Simulation summary

Formula & Space group & System & Functional & Result & lab value \\
\hline
BiSbTe3 & C2/m & neutral antisite tellurium on the antimony sublattice, 30-atom cell, from the pure elements & MACE-MPA-0+D3(BJ) (machine-learned potential) & defect formation energy 0.6 eV & - \\
Al2Ga2P3As & Amm2 & aluminum-site cadmium (next to 4 P), 25% Cd & PBE & lattice constant a 3.966 Å; lattice constant b 7.936 Å; lattice constant c 11.23 Å; mean distance from the doped site to its 4 nearest neighbours 2.521 Å; change in volume per atom 2.690 % & - \\
Al3GaO6 & R3 & neutral missing oxygen atom (site 2 of 2), 40-atom cell, from the pure elements & SevenNet-0 (machine-learned potential) & defect formation energy 7.1 eV & - \\
SnHfO4(100) & Cmmm & 10.3 Å film & PBE & ionization potential 7.3 eV & - \\
4H-gold(0001) & - & 4.8 Å film & PBE & work function 5.5 eV & Au (fcc (A1), Fm-3m): work function = 4.9 eV \\
In2GaAl3Sb6 & Cm & - & PBEsol & shear modulus (Hill average) 26.07 GPa; Young's modulus (Hill average) 66.54 GPa; Poisson's ratio (Hill average) 0.276; Vickers hardness (empirical estimate) 3.936 GPa & - \\
Zn3Mg3S2Se3Te & Pm & - & MACE-MPA-0 (machine-learned potential) & transverse speed of sound in a polycrystal 2.235 km/s; elastic Debye temperature 254.4 K & - \\
InCdMg6 & P4/mmm & - & r2SCAN & computed band gap 0.0 eV & - \\